Formula	Symmetry	Case	Functional	Remark	Result
zinc-blende carborundum	-	Ru dopant on a Si site (Ru<sub>Si</sub>), M<sub>tot</sub> = 1 μ_B at q = +1, M<sub>tot</sub> = 0 μ_B at q = 0	HSE	such values missed their lab check	emission width at 0 K (electron capture at charge +1) 0.34 eV; emission width at 0 K (hole capture at charge 0) 0.34 eV
β-trisilicon tetranitride	P6<sub>3</sub>/m, hexagonal	P dopant on a Si site neighboring a P dopant on a Si site (P<sub>Si</sub>–P<sub>Si</sub>), net spin moment: 1 μB for charge +1, 0 μB for charge 0, metastable defect configuration for charge 0	r²SCAN	one charge is never the lowest (negative U); such values missed their lab check	emission width at 0 K (electron capture at charge +1) 0.55 eV; emission width at 0 K (hole capture at charge 0) 0.60 eV
gallium mononitride	-	Mg dopant on a Ga site neighboring a N vacancy defect (Mg<sub>Ga</sub>–Vac<sub>N</sub>), M<sub>tot</sub> = 0 μ_B at q = +2, M<sub>tot</sub> = 1 μ_B at q = +1	r²SCAN	one charge is never the lowest (negative U); such values missed their lab check	emission width at 0 K (electron capture at charge +2) 0.41 eV
diamond (carbon)	-	Ag substitutional (Ag<sub>C</sub>), M<sub>tot</sub> = 3 μ_B at q = 0, M<sub>tot</sub> = 2 μ_B at q = -1	HISS	the spin is unsure; such values missed their lab check	emission width at 0 K (electron capture at charge 0) 0.18 eV; emission width at 0 K (hole capture at charge -1) 0.16 eV
C-type yttrium sesquioxide	-	Y vacancy defect (Vac<sub>Y</sub>), yttrium site having 6 oxygen neighbours, mean distance 2.28 Å, excess of spin-up over spin-down worth 3 μB at charge +2 and 2 μB at charge +1	DD-r2SCAN	the spin is unsure; such values missed their lab check	emission width at 0 K (electron capture at charge +2) 0.57 eV
aluminium arsenide	-	Cr dopant on an Al site (Cr<sub>Al</sub>), M<sub>tot</sub> = 2 μ_B at q = +1, M<sub>tot</sub> = 3 μ_B at q = 0	HISS	may be a broken-symmetry spin state; such values missed their lab check	emission width at 0 K (electron capture at charge +1) 0.15 eV
m-hafnium(IV) oxide	-	F dopant on an O site neighboring an In dopant on a Hf site (F<sub>O</sub>–In<sub>Hf</sub>), oxygen site having 3 hafnium neighbours, mean distance 2.08 Å, excess of spin-up over spin-down worth 1 μB at charge -1 and 0 μB at charge -2	DD-r2SCAN	one charge is never the lowest (negative U); it has rearranged away from the named sites; one vibration describes it poorly; the host also self-traps holes; such values missed their lab check	emission width at 0 K (hole capture at charge -2) 0.45 eV
aluminium nitride	-	Sc dopant on an Al site neighboring a H interstitial (Sc<sub>Al</sub>–H<sub>i</sub>), M<sub>tot</sub> = 1 μ_B at q = 0, M<sub>tot</sub> = 0 μ_B at q = -1	HSE	one charge is never the lowest (negative U); such values missed their lab check	emission width at 0 K (electron capture at charge 0) 0.75 eV; emission width at 0 K (hole capture at charge -1) 0.58 eV
MgO	Fm-3m	interstitial O, net spin 1 μB at charge +1 and 0 μB at charge 0	DD-r2SCAN	such values missed their lab check	emission width at 0 K (electron capture at charge +1) 0.72 eV
HfZrO4	Pc	Y on Zr's site next to a vacancy of O, on the O site with 1 Hf + 2 Zr neighbours at a mean 2.11 Å, net spin 0 μB at charge -1 and 1 μB at charge -2, in a metastable form at charge -1	HISS	one charge is never the lowest (negative U); the pair isn't bound at some charges; the host also self-traps holes; such values missed their lab check	emission width at 0 K (hole capture at charge -2) 0.51 eV
monoclinic zirconium(IV) oxide	-	Tc dopant on a Zr site (Tc<sub>Zr</sub>), M<sub>tot</sub> = 2 μ_B at q = +1, M<sub>tot</sub> = 3 μ_B at q = 0	DD-r2SCAN	the host also self-traps holes; such values missed their lab check	emission width at 0 K (hole capture at charge 0) 0.46 eV
rutile germanium(IV) oxide	-	Fe dopant on a Ge site (Fe<sub>Ge</sub>), M<sub>tot</sub> = 3 μ_B at q = +1, M<sub>tot</sub> = 2 μ_B at q = 0	DD-r2SCAN	such values missed their lab check	emission width at 0 K (electron capture at charge +1) 0.51 eV
rutile (titanium(IV) oxide)	-	Ir dopant on a Ti site (Ir<sub>Ti</sub>), M<sub>tot</sub> = 1 μ_B at q = 0, M<sub>tot</sub> = 0 μ_B at q = -1	HISS	depends on the cell's size; such values missed their lab check	emission width at 0 K (electron capture at charge 0) 0.54 eV
hexagonal La2O3	P-3m1	Sn on La's site, net spin 1 μB at charge -2 and 0 μB at charge -3	HISS	one charge is never the lowest (negative U); the same atoms are lower as another defect; the host also self-traps holes; such values missed their lab check	emission width at 0 K (hole capture at charge -3) 0.41 eV
gallium monophosphide	-	Sb dopant on a Ga site (Sb<sub>Ga</sub>), M<sub>tot</sub> = 1 μ_B at q = +1, M<sub>tot</sub> = 0 μ_B at q = 0	DD-r2SCAN	such values missed their lab check	emission width at 0 K (electron capture at charge +1) 0.12 eV; emission width at 0 K (hole capture at charge 0) 0.16 eV
alpha-quartz silicon(IV) oxide	-	S dopant on an O site neighboring a H interstitial (S<sub>O</sub>–H<sub>i</sub>), net spin moment: 1 μB for charge +2, 0 μB for charge +1, metastable defect configuration for charge +1	DD-r2SCAN	the same atoms are lower as another defect; the pair isn't bound at some charges; such values missed their lab check	emission width at 0 K (electron capture at charge +2) 0.62 eV
diamond cubic Si	Fd-3m	As on Si's site next to interstitial F, net spin 0 μB at charge +2 and 1 μB at charge +1	HISS	one charge is never the lowest (negative U); the pair isn't bound at some charges; such values missed their lab check	emission width at 0 K (electron capture at charge +2) 0.09 eV; emission width at 0 K (hole capture at charge +1) 0.23 eV
zinc monoxide	-	Ir dopant on a Zn site (Ir<sub>Zn</sub>), M<sub>tot</sub> = 1 μ_B at q = +2, M<sub>tot</sub> = 2 μ_B at q = +1	DD-r2SCAN	such values missed their lab check	emission width at 0 K (hole capture at charge +1) 0.43 eV
c-diindium trioxide	-	As dopant on an O site (As<sub>O</sub>), M<sub>tot</sub> = 1 μ_B at q = +4, M<sub>tot</sub> = 0 μ_B at q = +3	HISS	it has rearranged away from the named sites; one charge is never the lowest (negative U); such values missed their lab check	emission width at 0 K (electron capture at charge +4) 0.41 eV
alpha-aluminum(III) oxide	-	Ta dopant on an Al site (Ta<sub>Al</sub>), net spin moment: 1 μB for charge -3, 0 μB for charge -4, metastable defect configuration for charge -3	HISS	one charge is never the lowest (negative U); an unsure charge correction; such values missed their lab check	emission width at 0 K (hole capture at charge -4) 0.66 eV